Simulation summary

rutile TiO2 with 2 Y for Ti and 1 O vacancy in 8 formula units, lowest arrangement found, (101) film clamped to the lattice of RuO2, space group P1; r2SCAN+rVV10 (remark: not checked against measurements; the rutile cell is partly reconstructed); fractional contribution of oxygen to the valence band edge: 0.93; normalized projection of the CBM onto Ti atoms: 0.89; normalized projection of the CBM onto O atoms: 0.08
anatase TiO₂ with 3 Ti replaced by Ga plus 1 Ga interstitial per 12 f.u., most stable arrangement identified, P1 cell fully relaxed at 0 GPa; r2SCAN+rVV10 (remark: not checked against measurements); fractional contribution of oxygen to the valence band edge: 0.96; normalized projection of the CBM onto Ti atoms: 0.92; normalized projection of the CBM onto O atoms: 0.07
TiO₂ (anatase, 12 f.u.) with 2 of the Ti sites occupied by La and 1 of the O sites vacant, most stable arrangement identified, P1 cell fully relaxed at 0 GPa; r2SCAN+rVV10 (remark: not checked against measurements; the anatase cell is partly reconstructed); fractional contribution of oxygen to the valence band edge: 0.94; fractional contribution of titanium to the valence band edge: 0.05; normalized projection of the CBM onto Ti atoms: 0.93; normalized projection of the CBM onto O atoms: 0.06
rutile TiO2 with 2 Al for Ti and 1 O vacancy in 16 formula units, lowest arrangement found, (110) film at -2% biaxial strain, space group Fmm2; r2SCAN+rVV10 (remark: not checked against measurements; the rutile cell can't hold a distortion that may lower it; for one orientation of the dopants); fractional contribution of oxygen to the valence band edge: 0.98; normalized projection of the CBM onto Ti atoms: 0.93; normalized projection of the CBM onto O atoms: 0.07